According to r²SCAN, 10H-SiC [P3m1] (at 12 GPa) has a cell length a of 3.029 angstrom, a lattice constant c of 24.78 angstrom, a crystallographic density Dx of 3.381 g/cc, an average nearest-neighbor distance ⟨dNN⟩ of 1.855 angstrom, a minimum first-shell coordination distance d_min of Si of 1.854 angstrom and a largest Si–ligand distance in the first coordination shell of 1.863 angstrom. Experimentally, SiC (4H, P63mc) at ambient pressure has a density of 3.2 g/cm³. Experimentally, SiC (α-SiC X, hexagonal, P3m1) at ambient pressure has a = 3.079, c = 25.184 Å. At the r²SCAN level, ordered Cu2ZnSnSe0.5S3.5 [#6] shows an effective mass of electrons of 0.11 m₀.